Computed values

When Pb-doped Ge (Fd-3m, 3.12 at.% substitutional Pb, 1.4×10²¹ cm⁻³) (periodically doped with neutral impurities, r2SCAN cell parameters from before doping, excluding SOC, CB edge read at the L point) is calculated with DFT-r2SCAN (remark: not checked against measurements), the electron–dopant scattering potential (rms matrix element × cell volume) for states 1.11 Å⁻¹ apart and 0.03 eV from the band edge is 10 eV Å³. We ran ωB97X-D3(BJ) on gaseous FeBr(CO)3 (name: bromotricarbonyliron) (remark: a ground state's spin is unsure) and found that its Fe–Br distance is 2.362 Å, its smallest iron–carbon internuclear separation (central atom to ligand) is 1.793 Å, its longest Fe–C distance from the central atom to a ligand is 1.866 Å, its smallest bromine–iron–carbon angle is 86 °, its widest angle at iron between Fe–Br and Fe–C bonds is 180 ° and its smallest C–Fe–C bond angle is 94 °. We ran PBEsol + defect scattering theory on an Al_Os center in OsAl [Pm-3m, No. 221] (remark: not checked against measurements; spin-orbit coupling would change it) and found that its specific residual resistivity (dilute limit) is 7.69 μΩ cm per at.%. We ran r²SCAN+rVV10 on rev-vdW-DF2 geometries on an ordered monolayer of the thiol C4H10S (R-SH → RS* + ½ H2, R = butyl) on unmodified ruthenium (0001) (1-molecule cell, 3.97 molecules/nm²) (remark: not checked against measurements) and found that its reaction energy per molecule relative to the uncoated surface and gas-phase molecules (negative = favorable) is -2.57 eV and its substrate work function before coating is 5.17 eV. When the reaction Mo((CH3)3CN)2(C2H5)Cl* → Mo((CH3)3CN)2(C2H4)Cl* + H* on Mo(110) is calculated with rev-vdW-DF2, the dTS(C-H), breaking bond is 1.45 Å, the magnitude of the imaginary vibrational wavenumber at the saddle point, slab kept rigid is 938 cm⁻¹, the total net Bader charge of the adsorbed species in the TS geometry is -1.91 e and the ZPE correction to Ea,fwd is -0.20 eV. When the non-polar Pbcn phase of HfO2 with 6.25% of the cations replaced by Al and 1.56% of the O sites vacant for charge compensation (epitaxially strained to the (001) plane of the polar phase at 0% biaxial strain, in its own lowest-energy orientation, single Hf30Al2O63 SQS) is calculated with HSE06 on r²SCAN+rVV10 geometries (remark: not checked against measurements), the HOMO energy relative to the polar Pca2_1 film, anion-aligned is -0.20 eV and the conduction band minimum relative to that of the polar Pca21 film (aligned at the anions) is -0.07 eV. When Al/Ru-terminated RuAl(110) with one Ru atom in the outermost plane replaced by As is calculated with r²SCAN+rVV10 on rescaled rev-vdW-DF2 geometries (remark: the same calculation in rev-vdW-DF2 missed its lab check on pure metals; the slab may have a lower magnetic state), the reaction energy of As-for-Ru substitution by AsH3 gas, with 3/2 H2(g) and solid Ru as by-products is -1.59 eV and the energy of segregation from the corresponding site 4.2 Å deep to this site (negative if favorable) is -2.25 eV. We ran PBEsol + Boltzmann transport with a constant mean free path on Sr3Tl5 [Cmcm, No. 63] (geometry optimized at the r²SCAN level, axis convention b < a < c) (remark: not checked against measurements) and found that its transverse orbital magnetoresistance Δρ/ρ at Bλ = 100 T nm (averaged over three axes) is 4.9 %, its transverse orbital magnetoresistance Δρ/ρ at Bλ = 1000 T nm (averaged over three axes) is 89 %, its orbital contribution to the longitudinal magnetoresistance at Bλ = 100 T nm, averaged over x, y and z is 2.7 % and its orbital contribution to the longitudinal magnetoresistance at Bλ = 1000 T nm, averaged over x, y and z is 40 %. We ran DFT-r2SCAN on interstitial O near the a-Al2O3/a-InGa3Zn2O8 interface (0.9 Å into the amorphous InGa3Zn2O8 from interface 2, bonded to 1 Al + 1 In + 1 O at charge +2, bonded to 1 Ga + 1 In + 1 Zn at charge -2) (remark: one site in one model; a metastable level in HSE06; the glass itself may hold the carrier; includes a wider rearrangement of the stack; the defect moves or rebonds away from this site; not converged with the cell's size; its depth differs with its charge; the same calculation in HSE06 missed its lab check) and found that its Fermi level above the amorphous InGa3Zn2O8 VBM at which charge states 0 and -1 have equal formation energy is 0.70 eV and its Fermi level above the amorphous InGa3Zn2O8 VBM at which charge states -1 and -2 have equal formation energy is 0.46 eV. When an O atom (bonded to 3 Ga and 1 Zn; to 2 Ga and 1 Zn without the defect; 2.59 Å from the defect) at interstitial H (charge -1; as H on metal; nearest metals Ga at 1.7 Å, Ga at 1.7 Å, Ga at 2.8 Å, Ga at 3.1 Å and Zn at 3.3 Å) in a-In–Ga–Zn–O with cation ratio In:Ga:Zn = 2:1:1 is calculated with HSE06 on r²SCAN geometries (remark: such values missed their lab check; a learned potential made the glass; usually not the lowest form at this charge), the ¹⁷O C_Q is -3.91 MHz. When V_Si-H_i in 4H-SiC (4H polytype, charge -2, C1 but nearly Cs symmetry, local vibrational mode: the highest of 3, mainly a stretch of C-H) is calculated with DFT-r2SCAN, the mode kinetic energy fraction on the defect H is 0.93, the squared amplitude of the normalized mass-weighted eigenvector on a C atom 1.10 Å from the defect H is 0.07 and the polar angle θ of the displacement relative to c (defect H) is 70 °. When the reaction [C2H5O]* + HfCl4 → Cl* + [C2H5O]HfCl3 at a full inhibitor layer of ethanol (bound by EtOH + OH* → C2H5O* + H2O; 5.9 per nm²) on amorphous HfO2 with 6.7 OH/nm² (1.19 nm² slab cell, gas phase at 10 Pa) is calculated with transition-state theory on rev-vdW-DF2//r²SCAN+rVV10 (remark: not checked against measurements; from a constrained structure, not a true saddle; one patch of a glass that a learned potential made; the top may be a constrained point on the way into the layer; with estimated vibrations), the Arrhenius activation energy referenced to the adsorbed state at 250 °C is 0.68 eV, the lg(k/s⁻¹) for the reaction starting from the adsorbed state, 250 °C is 5.5 and the log10 of the reactive sticking coefficient at 250 °C is -7.4.